Calculated properties

According to HSE06 hybrid DFT, monoclinic S<sub>5</sub>Se<sub>3</sub>Ti<sub>4</sub> (No. 6) (with the lattice vectors of Zr<sub>4</sub>S<sub>5</sub>Se<sub>3</sub>) (remark: doubtful: a control may not isolate what it is meant to, or may not be quite as described) has a theoretical direct band gap of 1.187 eV.

According to DD-PBE0, orthorhombic O<sub>6</sub>PbSnTi<sub>2</sub> (No. 38) (+3.6% biaxial strain in (001), no Poisson relaxation) has a theoretical direct band gap of 2.738 eV.